Computed values

crystal & case & theory & remark & result \\
\hline
ligand redistribution Rh(CH$_{2}$CHCH$_{2}$)$_{3}$(g) + Al(CH$_{3}$)$_{2}$Cl(g) → Rh(CH$_{2}$CHCH$_{2}$)$_{2}$Cl(g) + Al(CH$_{2}$CHCH$_{2}$)(CH$_{3}$)$_{2}$(g) & - & PW6B95-D3(BJ)//ωB97X-D3(BJ) & not checked against measurements & singlet TS enthalpy at 298 K with respect to the isolated reactants (step 1 of 2) 7.6 kJ mol⁻¹ \\
the gas-phase ligand exchange Ir(acac)(CO)2 + SiH2Cl2 → IrCl(CO)2 + SiH2ClOC(CH3)(CHC(CH3)(O)) & acac: acetylacetonate & PBE0-D3(BJ)//ωB97X-D3(BJ) & not checked against measurements & singlet TS enthalpy at 298 K with respect to the isolated reactants (step 2 of 2) 84.4 kJ mol⁻¹ \\
formation of Mo(HCOO)(OH)I$_{2}$ from MoO$_{2}$I$_{2}$ and HCHO via gas-phase addition & - & ωB97M-V//ωB97X-D3(BJ) & not checked against measurements & singlet TS enthalpy at 298 K with respect to the isolated reactants (step 1 of 2) 77.1 kJ mol⁻¹ \\
gas-phase ligand exchange Cu(Me-amd) + AlCl3 → CuCl + Al(Me-amd)Cl2 & Me-amd: N,N'-dimethylacetamidinate & ωB97M-V//ωB97X-D3(BJ) & not checked against measurements & singlet TS enthalpy at 298 K with respect to the isolated reactants (step 2 of 2) -229.5 kJ mol⁻¹ \\